Computed values

Cd6S3Te2Se [P31m]; HSE03 (remark: doubtful: it includes the strain energy of another functional's geometry); energy of mixing ΔE_mix (reference states: Cd2SSe and Cd2STe, both in space group P3m1) -0.318 meV/atom